Ga24ZrSi5O48 (P2/m, no. 10) was studied in r2SCANh, where its formation enthalpy equals -2.29 eV per atom.

Ag2InGaTe2Se2 (C2) was studied in r2SCAN meta-GGA, where its calculated energy gap equals 0.64 eV.

Within r2SCAN+rVV10, the (113) face of LaPt2Si2 (lanthanum platinum silicide) (P4/nmm, no. 129) is found to have a γ_surf of 1.63 J m⁻².

Within r2SCAN+rVV10, Ga2AlAsSe3 (Cm) is found to have a density ρ of 4.71 g/cm³, a ΔE vs. competing phases of 28 meV per atom and a cohesive energy of 3.70 eV per atom.

The (10-10) face of intermetallic PdCu6 (R-3m, no. 166) was studied in r2SCAN meta-GGA, where its work function φ equals 4.67 eV.

Within r2SCAN meta-GGA, Hf5Si3N (P6_3/mcm, no. 193) is found to have a magnetic moment per atom of 0.00 Bohr magnetons per atom.

Within r2SCAN meta-GGA, MgSc2Zr4O12 (magnesium scandium zirconium oxide) (P-1, no. 2) is found to have a formation enthalpy of -3.67 eV per atom.

Cd2SbBr (I-42d, no. 122) was studied in HSE06 hybrid DFT, where its calculated energy gap equals 1.21 eV.

Ag2MgGeSe2S2 (C2) was studied in the study of doping limits (r2SCAN, against HSE06's band edges), where its n-type doping limit (E_CBM − EF) equals 0.47 eV, its EF − EV at the p-type doping limit equals 0.03 eV and its higher of the two doping limits, each measured into the gap from its band edge equals 0.47 eV.

ordered Mg0.8Zn0.2O (C2/m, no. 12) was studied in r2SCAN meta-GGA, where its hole polaron level above the VBM equals 1.63 eV and its hole self-trapping energy equals 0.565 eV.

AgMg2InSe4 (Cm) was studied in G0W0 with spin-orbit coupling, where its calculated energy gap equals 1.40 eV.

Within r2SCAN+rVV10, the (11-20) face of Sr3Ga2O6 (strontium gallium oxide) (R-3, no. 148) is found to have a γ_surf of 1.17 J m⁻².